1. AlGa3Si2O10 (space group Pnn2): hybrid DFT (HSE06) (remark: doubtful: it includes the strain energy of another functional's geometry) alloy formation enthalpy from the Pnnm parent compounds Al2SiO5 and Ga2SiO5 3.823 meV per atom